Computed values

## the reaction Ru(acac)2(CO)2(g) + 3 HCHO(g) → Ru(s) + 3 C2H2(g) + 9 CO(g) + 7 H2(g), acac: acetylacetonate
RPBE//rev-vdW-DF2 results
remark: this method missed its lab check, putting depositions too far uphill
electronic reaction energy: 14.51 eV
reaction free energy with each gas at 1 bar (200 °C): 2.19 eV
reaction free energy with each gas at 1 bar (300 °C): 0.05 eV
reaction free energy with each gas at 1 bar (400 °C): -2.09 eV

## the reaction Mo(CH2CHCH2)Cp(CO)2(g) + 3/2 (CH3)2NNH2(g) → Mo(s) + 13/6 CH3CHCH2(g) + 3/2 CH3NCH2(g) + 3/2 HCN(g) + 2 CO(g)
r2SCAN+rVV10//rev-vdW-DF2 results
remark: this method missed its lab check, putting depositions too far uphill
electronic reaction energy: 3.89 eV
reaction free energy with each gas at 1 bar (200 °C): -0.35 eV
reaction free energy with each gas at 1 bar (300 °C): -1.14 eV
reaction free energy with each gas at 1 bar (400 °C): -1.93 eV